DFT results

At the PET-OMat-S (machine-learned potential) level, the point defect Cu_Pd (site 5 of 5) in MnPd₁₂Au₃ in #123 (1 out of 24) shows a ΔE_sub of -0.16 eV.